DFT results

- Cd2Sn2AsP3 (C2): PBEsol mean atomic volume 25.7 Å^3/atom